With SCAN, we obtain for the (11-20) surface of MgHgTe2 (P3m1) (4.6 Å film) an electron affinity of 3.42 eV.
With DFT (PBEsol), we obtain for a film with its surfaces parallel to the (100) planes of CaMgSb₂ (approximately 9 Å in thickness, {100}-oriented in the parent tetragonal frame, zinc in place of the outermost magnesium) an electron affinity of 4.04 eV.
Calculations on As substituting for S (next to 1 Mo and 2 W) in a sheet of WMoS2Te2 (1 in 12) with r2SCAN meta-GGA (remark: doubtful) yield an electron affinity of 4.33 eV.
Calculations on a (0 1 0) slab of CsKC₂ (Pnma) (8.8 Å slab) with HSE06 hybrid DFT yield an electron affinity of 0.73 eV.
Calculations on a (0 1 0) slab of Rb₂Au₂SeTe (Amm2) (14.0 Å slab) with HSEsol (remark: doubtful: the cells may differ in a second way, such as a distortion that only some of them made, so their differences needn't come from the stated change) yield an electron affinity of 2.45 eV.
With DFT (PBEsol), we obtain for a (11-20) film of NaAcTe2 (about 9 Å thick ({110} on the underlying cubic axes), with Sb for the outermost Ac) an electron affinity of 3.95 eV.
With DFT (PBEsol), we obtain for a (112̄0) slab of V₂O₃ (vanadium sesquioxide) (R3̄) (7.2 Å slab) an electron affinity of 4.35 eV.
With r2SCAN meta-GGA, we obtain for a (112̄0) slab of SrNiTeO₆ (P312) (7.5 Å slab) (remark: doubtful: the cells may be in different spin or electronic states, so their differences needn't come from the stated change) an electron affinity of 5.88 eV.
Calculations on a (0 1 0) slab of Cd₃Hg₂Se₂Te₃ (Cm) (4.5 Å slab) with SCAN+rVV10 yield an electron affinity of 3.81 eV.
Calculations on a (1 0 0) slab of Sr₃AsBi (Pmmn) (4.8 Å slab) with HSE06 hybrid DFT yield an electron affinity of 2.64 eV.
With SOGGA, we obtain for a (0 1 0) slab of CaBi₂O₄ (Fdd2) (8.9 Å slab) an electron affinity of 2.58 eV.
With DFT-LDA, we obtain for an atomically thin sheet of Sn₂ZnO₃ (Pmmn) (N = 2 layers) an electron affinity of 3.30 eV.